{"formula": "La3PS2", "sg": "Immm", "xc": "r2SCAN", "lowest plasma energy ħω_p over all polarisations [eV]": 4.49, "second-highest principal plasma energy divided by the highest": 0.94, "total solar absorptance of a smooth, flat surface [%]": 50, "daylight transmittance at a film thickness of 10 nm [%]": 79, "−ε_1/ε_2 at 633 nm": 0.00, "R at 633 nm [%]": 6}
{"formula": "Y3N2F2", "sg": "R-3m, rhombohedral", "xc": "r2SCAN+D4", "lowest plasma energy ħω_p over all polarisations [eV]": 0.72, "second-highest principal plasma energy divided by the highest": 1, "total solar absorptance of a smooth, flat surface [%]": 53}
{"formula": "AgRhMg2", "sg": "Fm-3m, cubic", "case": "wavelength: 633, thickness: 10", "xc": "PBEsol", "lowest plasma energy ħω_p over all polarisations [eV]": 6.57, "second-highest principal plasma energy divided by the highest": 1, "R at 633 nm [%]": 65, "−ε_1/ε_2 at 633 nm": 0.88, "L* colour parameter": 79, "CIELAB a*": 8}
{"formula": "AlGa2O4", "sg": "Imma, orthorhombic", "xc": "r2SCAN", "lowest plasma energy ħω_p over all polarisations [eV]": 0.53, "second-highest principal plasma energy divided by the highest": 0.93, "total solar absorptance of a smooth, flat surface [%]": 76, "daylight transmittance at a film thickness of 10 nm [%]": 79, "−ε_1/ε_2 at 633 nm": 0.00, "R at 633 nm [%]": 9}
{"formula": "RhTe2", "sg": "P-3m1, trigonal", "case": "wavelength: 1064, thickness: 10", "xc": "r2SCAN", "lowest plasma energy ħω_p over all polarisations [eV]": 4.73, "second-highest principal plasma energy divided by the highest": 1, "R at 1064 nm [%]": 63, "−ε_1/ε_2 at 1064 nm": 0.51, "L* colour parameter": 80, "CIELAB a*": -1}
{"formula": "Rh2P", "sg": "Fm-3m", "case": "wavelength: 248, thickness: 10", "xc": "r2SCAN", "lowest plasma energy ħω_p over all polarisations [eV]": 6.85, "second-highest principal plasma energy divided by the highest": 1, "R at 248 nm [%]": 45, "−ε_1/ε_2 at 248 nm": 0.00, "L* colour parameter": 76, "CIELAB a*": 3}
{"formula": "Ca2Sc4O7", "sg": "P-1", "xc": "r2SCAN", "lowest plasma energy ħω_p over all polarisations [eV]": 2.90, "second-highest principal plasma energy divided by the highest": 0.94, "total solar absorptance of a smooth, flat surface [%]": 57, "daylight transmittance at a film thickness of 10 nm [%]": 91, "−ε_1/ε_2 at 633 nm": 0.58, "R at 633 nm [%]": 35}
{"formula": "Ba3Bi4O12", "sg": "Im-3m", "xc": "r2SCAN", "lowest plasma energy ħω_p over all polarisations [eV]": 3.12, "second-highest principal plasma energy divided by the highest": 1, "total solar absorptance of a smooth, flat surface [%]": 61, "daylight transmittance at a film thickness of 10 nm [%]": 84, "−ε_1/ε_2 at 633 nm": 0.00, "R at 633 nm [%]": 7}
{"formula": "NbBaO3", "sg": "P63/mmc, hexagonal", "xc": "r2SCAN", "lowest plasma energy ħω_p over all polarisations [eV]": 1.48, "second-highest principal plasma energy divided by the highest": 1, "total solar absorptance of a smooth, flat surface [%]": 68, "daylight transmittance at a film thickness of 10 nm [%]": 90, "−ε_1/ε_2 at 633 nm": 0.00, "R at 633 nm [%]": 20}
{"formula": "Ta2N3", "sg": "P-4m2, tetragonal", "xc": "r2SCAN+rVV10", "lowest plasma energy ħω_p over all polarisations [eV]": 2.11, "second-highest principal plasma energy divided by the highest": 1, "total solar absorptance of a smooth, flat surface [%]": 60, "daylight transmittance at a film thickness of 10 nm [%]": 51, "−ε_1/ε_2 at 633 nm": 0.00, "R at 633 nm [%]": 29}
{"formula": "Sr2Te5Cl2", "sg": "P-4m2", "xc": "r2SCAN", "lowest plasma energy ħω_p over all polarisations [eV]": 0.08, "second-highest principal plasma energy divided by the highest": 1, "total solar absorptance of a smooth, flat surface [%]": 32, "daylight transmittance at a film thickness of 10 nm [%]": 74, "−ε_1/ε_2 at 633 nm": 1.65, "R at 633 nm [%]": 71}
{"formula": "BeZnCu2Te4", "sg": "I-42m, tetragonal", "xc": "r2SCAN+rVV10", "lowest plasma energy ħω_p over all polarisations [eV]": 3.36, "second-highest principal plasma energy divided by the highest": 1, "total solar absorptance of a smooth, flat surface [%]": 53, "daylight transmittance at a film thickness of 10 nm [%]": 91, "−ε_1/ε_2 at 633 nm": 0.00, "R at 633 nm [%]": 24}